First-principles data

## Zn2In2S5 [R3m], sheet, 2 layers
r2SCAN+D3(BJ) results
average distance from each atom to its closest neighbor: 2.382 Å
height difference Δz between the highest and lowest atoms: 27.87 Å
mean interlayer spacing ⟨d⟩: 15.29 Å

## RuBiO₄ [P2₁/c, monoclinic], (001) face, 7.3-Å-thick slab
DFT-PBEsol results
average distance from each atom to its closest neighbor: 1.943 Å
film thickness measured between the outermost atomic centers: 6.535 Å
minimum atomic pair distance r_min: 1.807 Å

## Sc₂RuZn₂ [I4/mmm, tetragonal], (110) face, 6.8-Å-thick slab
DFT-r2SCAN results
average distance from each atom to its closest neighbor: 2.671 Å
film thickness measured between the outermost atomic centers: 4.740 Å
minimum atomic pair distance r_min: 2.607 Å

## La2PtSe [R-3m], (11-20) surface, 12.4 Å film
DFT-r2SCAN results
average distance from each atom to its closest neighbor: 2.928 Å
film thickness measured between the outermost atomic centers: 10.60 Å
minimum atomic pair distance r_min: 2.820 Å

## V₃Zn₂N [P4₁32, cubic], (001) face, 4.9-Å-thick slab
DFT-r2SCAN results
average distance from each atom to its closest neighbor: 2.078 Å
film thickness measured between the outermost atomic centers: 4.085 Å
minimum atomic pair distance r_min: 1.812 Å

## HgAlSCl [P3m1, trigonal], (112̄0) face, 9.1-Å-thick slab
DFT-HSE06 results
average distance from each atom to its closest neighbor: 2.508 Å
film thickness measured between the outermost atomic centers: 10.58 Å
minimum atomic pair distance r_min: 2.079 Å

## Ti6Ta2Mo [P-3], (0001) surface, 11.2 Å film
DFT-PBEsol results
remark: doubtful: the cells may differ in a second way, such as a distortion that only some of them made, so their differences needn't come from the stated change
average distance from each atom to its closest neighbor: 2.639 Å
minimum atomic pair distance r_min: 2.606 Å

## ordered In₀.₈Ga₀.₂As₀.₂Sb₀.₈ [R3m, rhombohedral], (112̄0) face, 4.5-Å-thick slab
DFT-r2SCAN results
average distance from each atom to its closest neighbor: 2.682 Å
film thickness measured between the outermost atomic centers: 3.074 Å
minimum atomic pair distance r_min: 2.595 Å